crystal & system & method & remark & result \\
\hline
Si(111) with hydrogen termination & reaction SiHCl3(g) + H* → SiHCl2* + HCl(g) (exchange with a surface group; the two bonds swap partners) at a surface Si atom, calculated in a cell of 1.15 square nanometers & transition-state theory on r²SCAN+rVV10 & not checked against measurements & lg(r/s⁻¹) per vacant site for reaction from the gas phase at 400 °C and 1 Torr -13.1; lg(r/s⁻¹) per vacant site for reaction from the gas phase at 600 °C and 1 Torr -9.6; lg(r/s⁻¹) per vacant site for reaction from the gas phase at 800 °C and 1 Torr -7.4; lg(r/s⁻¹) per vacant site for reaction from the gas phase at 1000 °C and 1 Torr -5.9; log10(k/s⁻¹) from the adsorbed state at 400 °C -3.7; log10(k/s⁻¹) from the adsorbed state at 600 °C 0.0 \\
otherwise H-covered 4H-SiC(000-1) with bilayer steps & reaction H(g) + Cl* → HCl(g) (abstraction by a radical) at a surface Si atom at a step's edge, a neighbouring Si bears H, 2.62 nm² cell & transition-state theory on r²SCAN+rVV10 & this method missed its lab check on barriers & log rate (base 10, s⁻¹ per free site) with the gas at 1 Torr as the initial state, at 1100 °C 4.0; log rate (base 10, s⁻¹ per free site) with the gas at 1 Torr as the initial state, at 1350 °C 4.3; log rate (base 10, s⁻¹ per free site) with the gas at 1 Torr as the initial state, at 1600 °C 4.4 \\
α-cristobalite SiO2(101) with 4.9 single silanols per nm² & etch step (*O)2SiF2 + NH3(g) → (*O)SiF2(NH2) + *OH (NH3 breaking the Si-O back bond; once the site has reacted with 1 HF), 1.63 nm² cell & transition-state theory on HSE06-D3(BJ)//r²SCAN+rVV10 with a CCSD(T) cluster correction & r2SCAN+rVV10 missed its lab check on barriers & log10 of the rate of passage through the TS in s⁻¹ per free site from the gas-phase reactant at 1 Torr and 25 °C -15.0; log10 of the rate of passage through the TS in s⁻¹ per free site from the gas-phase reactant at 1 Torr and 250 °C -7.8; log10 of the rate of passage through the TS in s⁻¹ per free site from the gas-phase reactant at 1 Torr and 600 °C -3.8; log10(k/s⁻¹) for barrier crossing from the adsorbed state at 25 °C -15.0; log10(k/s⁻¹) for barrier crossing from the adsorbed state at 250 °C -3.5; log10(k/s⁻¹) for barrier crossing from the adsorbed state at 600 °C 2.7 \\
bare silicon (001) wafer surface, 2×1 reconstructed & reaction SiHCl3(g) → SiCl3* + H* (dissociative adsorption) at the two atoms of one dimer (bare Ge and bare Ge), cell cross-section 2.36 nm² parallel to the surface & transition-state theory on RPBE//r²SCAN+rVV10 & r2SCAN+rVV10 missed its lab check on barriers & log rate (base 10, s⁻¹ per free site) with the gas at 1 Torr as the initial state, at 400 °C -5.4; log rate (base 10, s⁻¹ per free site) with the gas at 1 Torr as the initial state, at 600 °C -3.9; log rate (base 10, s⁻¹ per free site) with the gas at 1 Torr as the initial state, at 800 °C -2.8; log rate (base 10, s⁻¹ per free site) with the gas at 1 Torr as the initial state, at 1000 °C -2.1 \\
unmodified anatase TiO₂(101) & etch step *Ti + *OH + HCl(g) → *Ti-Cl + H2O(g) (HCl turning OH into H2O; once the site has reacted with 1 HCl), simulation cell with a 1.16 nm² cross-section parallel to the surface & transition-state theory on r²SCAN+rVV10 & not checked against measurements; the barrier may be largely the molecule's release from another site; the products lie above the transition state & lg(r/s⁻¹) per free surface site at 250 °C, starting from the gas at a pressure of 1 Torr 4.4; lg(r/s⁻¹) per free surface site at 600 °C, starting from the gas at a pressure of 1 Torr 3.8; log10(k/s⁻¹) from the adsorbed state at 25 °C 4.0; log10(k/s⁻¹) from the adsorbed state at 250 °C 7.9; log10(k/s⁻¹) from the adsorbed state at 600 °C 9.9 \\
Cu(111) clean surface & reaction SiH2Cl2 → SiH2Cl* + Cl* (dissociative adsorption), cell cross-section 0.88 nm² parallel to the surface & transition-state theory on r²SCAN+rVV10 & this method missed its lab check on barriers & log rate (base 10, s⁻¹ per free site) with the gas at 1 Torr as the initial state, at 300 °C 4.4; log rate (base 10, s⁻¹ per free site) with the gas at 1 Torr as the initial state, at 400 °C 4.0; log10(k/s⁻¹) from the adsorbed state at 100 °C 6.7; log10(k/s⁻¹) from the adsorbed state at 200 °C 8.0; log10(k/s⁻¹) from the adsorbed state at 300 °C 8.8; log10(k/s⁻¹) from the adsorbed state at 400 °C 9.4 \\
clean (001) surface of GaAs in the c(4×4)α reconstruction & reaction AsH3(g) → AsH2* + H* (dissociative adsorption; AsH2 goes to the Ga atom and H to the As atom) at the two atoms of one dimer (bare Ga and bare As), middle dimer in its block, cell area 1.28 nm² & transition-state theory on RPBE//r²SCAN+rVV10 & r2SCAN+rVV10 missed its lab check on barriers & log rate (base 10, s⁻¹ per free site) with the gas at 1 Torr as the initial state, at 400 °C -5.3; log rate (base 10, s⁻¹ per free site) with the gas at 1 Torr as the initial state, at 550 °C -3.8; log rate (base 10, s⁻¹ per free site) with the gas at 1 Torr as the initial state, at 700 °C -2.7 \\
Ge(111) surface covered with adsorbed chlorine & reaction H(g) + Cl* → HCl(g) (abstraction by a radical) at a surface Ge atom, cell cross-section 1.25 nm² parallel to the surface & transition-state theory on HSE06-D3(BJ)//r²SCAN+rVV10 with a ωB97M-V cluster correction & r2SCAN+rVV10 missed its lab check on barriers & log rate (base 10, s⁻¹ per free site) with the gas at 1 Torr as the initial state, at 300 °C 4.0; log rate (base 10, s⁻¹ per free site) with the gas at 1 Torr as the initial state, at 400 °C 4.4; log rate (base 10, s⁻¹ per free site) with the gas at 1 Torr as the initial state, at 500 °C 4.6 \\
fluorinated wurtzite ZnO (10-10) surface with an F coverage of 11.9 nm⁻² & ligand transfer F* + SiHCl(CH3)2 → H* + SiFCl(CH3)2, which hands H to a top Zn atom (originally bonded to 4 F and 1 O), simulation cell with a 1.34 nm² cross-section parallel to the surface & transition-state theory on HSE06-D3(BJ)//r²SCAN+rVV10 & r2SCAN+rVV10 missed its lab check on barriers; other bonds change too; the surface is metastable, as it has a lower form & lg(r/s⁻¹) per free surface site at 150 °C, starting from the gas at a pressure of 1 Torr -0.2; lg(r/s⁻¹) per free surface site at 250 °C, starting from the gas at a pressure of 1 Torr -0.1; lg(r/s⁻¹) per free surface site at 350 °C, starting from the gas at a pressure of 1 Torr 0.0; log10(k/s⁻¹) from the adsorbed state at 150 °C 5.4; log10(k/s⁻¹) from the adsorbed state at 250 °C 6.7; log10(k/s⁻¹) from the adsorbed state at 350 °C 7.6 \\
hydroxylated monoclinic HfO2(001), with 7.6 bridging OH per nm² & reaction O-H* + Si2Cl6 → O-Si(SiCl3)Cl2* + HCl (first ligand exchange; SiCl3 = trichlorosilyl), 1.06 nm² cell & transition-state theory on RPBE//r²SCAN+rVV10 & r2SCAN+rVV10 missed its lab check on barriers; a higher saddle may lie on the way; a lower path may exist & log rate (base 10, s⁻¹ per free site) with the gas at 1 Torr as the initial state, at 400 °C -11.3 \\
hydroxyl-terminated α-Al₂O₃(0001), 15.3 bridging OH per nm² & reaction O-AlMeCl* + H2O → O-AlCl(OH)* + CH4 (co-reactant's ligand exchange; following O-H* + AlMe2Cl → O-AlMeCl* + CH4; the grafted Al is bonded to one O and two OH of the surface), cell cross-section 1.37 nm² parallel to the surface & transition-state theory on rev-vdW-DF2//r²SCAN+rVV10 & r2SCAN+rVV10 missed its lab check on barriers & log rate (base 10, s⁻¹ per free site) with the gas at 1 Torr as the initial state, at 100 °C 1.2; log rate (base 10, s⁻¹ per free site) with the gas at 1 Torr as the initial state, at 200 °C 1.3; log rate (base 10, s⁻¹ per free site) with the gas at 1 Torr as the initial state, at 300 °C 1.4; log rate (base 10, s⁻¹ per free site) with the gas at 1 Torr as the initial state, at 400 °C 1.5; log10(k/s⁻¹) from the adsorbed state at 100 °C 4.0; log10(k/s⁻¹) from the adsorbed state at 200 °C 5.7 \\
otherwise H-terminated Si(001)-(2×1) & reaction Ge2H6(g) → GeH3* + GeH3* (dissociative adsorption; GeH3 goes to the Si atom and GeH3 to the As atom) at the two atoms of one dimer (bare Si and bare As), cell cross-section 2.36 nm² parallel to the surface & transition-state theory on r²SCAN+rVV10 & this method missed its lab check on barriers & log rate (base 10, s⁻¹ per free site) with the gas at 1 Torr as the initial state, at 400 °C 0.3; log rate (base 10, s⁻¹ per free site) with the gas at 1 Torr as the initial state, at 600 °C 0.8; log rate (base 10, s⁻¹ per free site) with the gas at 1 Torr as the initial state, at 800 °C 1.1; log rate (base 10, s⁻¹ per free site) with the gas at 1 Torr as the initial state, at 1000 °C 1.4; log10(k/s⁻¹) from the adsorbed state at 400 °C 8.4; log10(k/s⁻¹) from the adsorbed state at 600 °C 9.4 \\
clean (110) face of In₀.₅Ga₀.₅P & reaction PH3(g) → PH2* + H* (dissociative adsorption; PH2 goes to the Ga atom and H to the P atom) at two bonded surface atoms (bare Ga and bare P), cell cross-section 1.36 nm² parallel to the surface & transition-state theory on rev-vdW-DF2//r²SCAN+rVV10 & r2SCAN+rVV10 missed its lab check on barriers; one random arrangement of the alloy & log rate (base 10, s⁻¹ per free site) with the gas at 1 Torr as the initial state, at 400 °C -1.1; log rate (base 10, s⁻¹ per free site) with the gas at 1 Torr as the initial state, at 550 °C -0.4; log rate (base 10, s⁻¹ per free site) with the gas at 1 Torr as the initial state, at 700 °C 0.1; log10(k/s⁻¹) from the adsorbed state at 400 °C 4.4; log10(k/s⁻¹) from the adsorbed state at 550 °C 5.8; log10(k/s⁻¹) from the adsorbed state at 700 °C 6.8 \\
amorphous Si3N4 with 4.3 F and 4.3 NH per nm² & etch step (*N)3SiF + H2O(g) → (*N)2SiF(OH) + *NH (H2O breaking the Si-N back bond), at the Si that starts bonded to F at 1.58, N at 1.73, N at 1.77 and N at 1.80 Å, whose 1.80 Å bond breaks, 1.16 nm² cell & transition-state theory on HSE06-D3(BJ)//r²SCAN+rVV10 & r2SCAN+rVV10 missed its lab check on barriers; a higher saddle may lie on the way; its edge-sharing tetrahedra may be unusually reactive; one patch of a glass that a learned potential made; one site of one small amorphous model; the surface is metastable, as it has a lower form & log10 of the rate of passage through the TS in s⁻¹ per free site from the gas-phase reactant at 1 Torr and 25 °C -4.6; log10 of the rate of passage through the TS in s⁻¹ per free site from the gas-phase reactant at 1 Torr and 250 °C -2.1; log10 of the rate of passage through the TS in s⁻¹ per free site from the gas-phase reactant at 1 Torr and 600 °C -0.7; log10(k/s⁻¹) for barrier crossing from the adsorbed state at 25 °C -3.4; log10(k/s⁻¹) for barrier crossing from the adsorbed state at 250 °C 3.0; log10(k/s⁻¹) for barrier crossing from the adsorbed state at 600 °C 6.3 \\